## 4H-SiC, H–Cl complex (H_i–Cl_C), 4H polytype, charge -1, spin 1/2, on the hexagonal site of C, about C1 symmetry, nucleus: Si with 4 C at 1.89 to 1.91 Å and 1 Si at 2.64 Å, 2.64 Å from the atom with the most spin
r2SCAN on HSE06 geometries results
remark: rough, as it's sensitive to the k-mesh; the isotropic part lacks core polarization
isotropic hyperfine constant a(²⁹Si): 0.80 MHz
A_dip(²⁹Si) (A∥ = A_iso + 2A_dip): -1.56 MHz

## fluorite CaF2, C substitutional on Ca (C_Ca)
r2SCAN results
remark: this charge state isn't settled
distance between C and its nearest neighbor F in the -2 charge state: 1.33 angstrom
displacement of C from the lattice site in charge state -2: 1.82 angstrom
distance between C and its nearest neighbor F in the -3 charge state: 1.78 angstrom
displacement of C from the lattice site in charge state -3: 2.19 angstrom

## Al(CH3)2ClI_ads → Al(CH3)2Cl_ads + I_ads on aluminum-terminated Al3Ti(110)
rev-vdW-DF2 results
remark: this method puts whole depositions too far uphill; an adsorbate has partly split
reaction energy with each species adsorbed separately: -0.03 eV

## single gas-phase pair of neutral V and Hf atoms, lowest electronic state found, classical scattering, repulsive part of the potential, Hf projectile on a stationary V target, lab-frame energy
scalar-relativistic r2SCAN results
remark: not checked against measurements
nuclear stopping cross-section εn at an incident energy of 450 eV: 606 eV Å²
nuclear stopping cross-section εn at an incident energy of 1351 eV: 1190 eV Å²
nuclear stopping cross-section εn at an incident energy of 4504 eV: 2280 eV Å²
nuclear stopping cross-section εn at an incident energy of 13511 eV: 3700 eV Å²

## SnF4(001) surface, reaction Sn(CH3)2* + F* + CH4(g) → Sn(CH3)3* + HF(g) at a top Sn atom (originally bonded to 6 F), 1.65 nm² surface cell
r2SCAN+rVV10 results
remark: not checked against measurements; a state may be metastable
reaction energy ΔE for taking up the ligand: 2.03 eV

## the gas-phase dissociation MoCpCl(CO)2⁺ → MoCpCl(CO) + CO⁺
ωB97M-V//ωB97X-D3(BJ) results
remark: not checked against measurements
fragmentation energy at 0 K: 8.57 eV

## amorphous SiO2 with 4.1 Si-CH3 per nm², Cl atom (bonded to Si of the surface) of reacted BCl3 (split into CH3BCl2 (with CH3 from the slab, with no bond to the surface) and Cl (on Si)), coverage 0.69 per nm²
PBEsol ΔSCF on r2SCAN+rVV10 geometries results
remark: its lab check passed, but had no case like this; one small patch, and a learned potential made the glass; other products may be lower
BE(Cl 2p3/2) relative to E_vac of the surface prior to adsorption (single-line experimental calibration): 204.84 eV

## (0001)-oriented wurtzite GaN between short-circuited oxygen-terminated IrO2(101) electrodes, monodomain film of 8 cation layers, rutile IrO2 electrodes strained to the film lattice
spin-polarized r2SCAN+rVV10 on geometries relaxed without spin results
remark: the same calculation in r2SCAN+rVV10 missed its lab check; the electrode is strained by up to 5.6%; an interface reacted; includes any change in the interface's bonding
electron barrier with polarization pointing away from the electrode minus that with it pointing toward the electrode: -0.62 eV

## an N vacancy near the interface of Si3N4 on the polar faces of Al0.25Ga0.75N, 1.8 Å into the amorphous Si3N4 from interface 2, the N face, (000-1), of Al0.25Ga0.75N against Si3N4, at a site bonded to 3 Si
HSE06 results
remark: one site in one model; this method missed its lab check
energy of the +3/+2 transition level relative to the valence-band edge of Al0.25Ga0.75N: 1.24 eV
conduction band minimum of Al0.25Ga0.75N minus the (+3/+2) charge transition level: 2.49 eV
thermodynamic charge-state transition energy (+3/+2) measured from the valence band top of amorphous Si3N4: 0.67 eV
depth of the (+3/+2) defect level below the conduction band edge of amorphous Si3N4: 3.77 eV
energy of the +2/+1 transition level relative to the valence-band edge of Al0.25Ga0.75N: 1.92 eV
conduction band minimum of Al0.25Ga0.75N minus the (+2/+1) charge transition level: 1.81 eV

## monoclinic HfO2, C interstitial (C_i), spin-polarized, total moment 0 μB at charge state 0 and 1 μB at charge state -1, not the lowest-energy structure but a metastable one at charge state 0
HSE06 results
remark: one charge is never the lowest (negative U); the host also self-traps holes; such energies were too low in their lab check
vertical transition energy for radiative hole capture, initial charge state -1: 2.22 eV
vertical absorption energy for exciting a valence band electron to the defect at charge 0: 5.24 eV

## 5-layer-thick WS2 film stacked AbA-BaB-AcA-CbC-BcB, bottom-up stacking notation, uppercase anions
r2SCAN+rVV10 results
remark: not checked against measurements
interlayer binding energy per interface: 22.53 meV Å⁻²
electrostatic potential jump from the vacuum below to the vacuum above: -110.9 mV
2D electric polarization along the upward surface normal: -0.982 pC/m

## SiCl2SiCl3* → SiCl3* + SiCl2* on Si-terminated IrSi(011) (lattice parameters b < a < c)
RPBE//rev-vdW-DF2 results
remark: not checked against measurements
reaction energy with each species adsorbed separately: -1.30 eV